DFT results

P segregated at the fcc Ir Σ5 (310)[001] symmetric tilt GB, with 1.07 solute atoms per square nanometre by RPBE (remark: the same calculation in r2SCAN missed its lab check) → segregation energy from its most stable site in bulk Ir (negative if bound) (most stable site) -2.15 eV